Simulation summary

With DFT-r2SCAN, we obtain for tetragonal MgCuPS4 [I-4] an enthalpy of formation of -0.71 eV/atom. With r²SCAN+rVV10, we obtain for hexagonal Au3Cu2K [P6/mmm] a total magnetic moment per atom of 0.00 Bohr magnetons per atom. Calculations on triclinic Mo11Th3Y68La2O144 [P1] with DFT-r2SCAN yield a theoretical density of 5.52 g/cm3 and a cohesive energy per atom of 6.99 eV/atom. Calculations on the (112) surface of tetragonal CdMgTe2 [P-4m2] with DFT-r2SCAN yield a γ_surf of 0.33 J m⁻². With DFT-r2SCAN, we obtain for Li2Pd2Zn [I4/mmm] a total magnetic moment per atom of 0.00 Bohr magnetons per atom. With r²SCAN+rVV10, with faces that a learned potential relaxed and DFT didn't, we obtain for tetragonal Sc2KSb2 [I4/mmm] (face: (0 0 1)) a 5 nm particle formation energy from slabs optimized with a machine learning potential rather than DFT of -0.656 eV/atom. With r²SCANh, we obtain for monoclinic Mo2PrLiO8 [P2/c] (remark: 4f levels left out) a theoretical VBM–CBM gap of 4.26 eV. Calculations on hexagonal FeLiO2 [P63mc] (ion: Li, by: vacancy, directions: 1) with HSE06 (on a learned potential's structures, which DFT didn't relax again where its forces were small, with any size correction from that potential's own relaxations, and in HSE06's lattice) yield a Li vacancy migration barrier along the lowest-energy path (HSE06) of 0.20 eV.